First-principles data

* WS2 (P63/mmc), -1.2% biaxial strain in the (0001) plane: DFT-LDA strain energy 5.048 meV per atom, mean in-plane stress σ_∥ (positive = tensile) -3.950 GPa
* tetragonal Ru3Sr2BaO9 (#123), -1.6% biaxial strain in the (100) plane: GGA-PBEsol unit-cell edge length c 11.60 Å, crystal density 6.942 g cm⁻³, mean nearest-neighbor separation 2.103 Å, smallest first-neighbour distance of ruthenium 1.915 Å, distance from Ru to its farthest first-shell neighbor 2.024 Å, out-of-plane strain normal to (100) 2.531 %
* MnFeCoNi (Pmm2), +0.8% uniaxial strain along [100]: MEAM (force field) strain energy 0.396 meV per atom, σ_uniaxial (tensile > 0) 1.366 GPa
* monoclinic AlGaCu2O4 (#7): SevenNet-0 (machine-learned potential) (remark: without LO-TO splitting) maximum zone-center phonon frequency (no LO-TO splitting) 730 1/cm
* tantalum(IV) sulfide, two-dimensional crystal: GGA-PBEsol electronic density of states near the Fermi level (within about 0.2 eV) 0.759 states/eV per atom, in-plane ⟨Y_2D⟩ 108.0 N/m
* tetragonal AlScLa2O6 (#123), at 8 GPa: AM05 calculated E_g^dir 2.843 eV
* Rb4SeS4 (P-43m): GGA-PBE electron effective mass 1.84 mₑ
* rhombohedral Sn2ZnCdO6 (#146), +2.25% shear strain between [1-100] and [0001]: GGA-PBE strain energy 0.436 meV per atom, τ 0.479 GPa